DFT results

Within GFN1-xTB (tight binding), rutile (titanium(IV) oxide) is found to have a ΔE relative to Pnma of -126.3 meV per atom.